We ran B3LYP-D4/C-PCM with 12 explicit outer waters on the aqueous [Ta(C6H12NO3)(OH)2] complex (octahedral, singlet, ligand bound by 3 alcohol O and 1 amine N; ligand, in any protonation state: triethanolamine) and found that its mean Ta–O(alcohol) bond length is 1.993 Å, its average Ta–N(amine) bond length is 2.374 Å, its Ta–O(H) bond length (avg.) is 1.932 Å, its number of hydrogen bonds accepted from the solute by outer-shell water molecules is 2 and its number of H-bonds accepted from outer-shell waters is 6.